DFT results

We ran r2SCAN meta-GGA on YMoB4 (Pbam) (no spin) and found that its crystal density is 5.96 g cm⁻³ and its atomization energy per atom is 6.43 eV per atom.

When Ag2GaBSe4 (P1) is calculated with r2SCAN+rVV10, the crystal density is 5.92 g cm⁻³, the ΔE vs. competing phases is 24 meV atom⁻¹ and the atomization energy per atom is 3.63 eV per atom.

When BeCu₂SiS₄ (I4̄2m) is calculated with r2SCAN meta-GGA, the crystal density is 3.66 g cm⁻³, the ΔE vs. competing phases is 34 meV atom⁻¹ and the atomization energy per atom is 4.20 eV per atom.

When GdCaO₂ (R3̄m) is calculated with r2SCAN meta-GGA, the crystal density is 6.75 g cm⁻³, the ΔE vs. competing phases is 111 meV atom⁻¹, the atomization energy per atom is 6.00 eV per atom and the Fermi-level density of states is 0.29 per eV per atom.

We ran r2SCAN meta-GGA on Co₅MgY₁₂ (Immm) and found that its crystal density is 5.05 g cm⁻³, its ΔE vs. competing phases is 7 meV atom⁻¹, its atomization energy per atom is 4.23 eV per atom and its Fermi-level density of states is 0.76 per eV per atom.

When U3Co2Si7 (Cmmm) is calculated with r2SCAN meta-GGA, the crystal density is 8.69 g cm⁻³, the ΔE vs. competing phases is -2 meV atom⁻¹, the atomization energy per atom is 5.38 eV per atom and the Fermi-level density of states is 0.51 per eV per atom.

We ran r2SCAN meta-GGA on Mg2SiO4 (Cmc21) and found that its crystal density is 3.85 g cm⁻³, its ΔE vs. competing phases is 208 meV atom⁻¹ and its atomization energy per atom is 5.65 eV per atom. Measurements on Mg2SiO4 (olivine, Pnma) find a density of 3.22 g/cm³.

We ran r2SCAN meta-GGA on Zr3GeO8 (I-42m) and found that its crystal density is 5.97 g cm⁻³, its ΔE vs. competing phases is 2 meV atom⁻¹ and its atomization energy per atom is 6.91 eV per atom.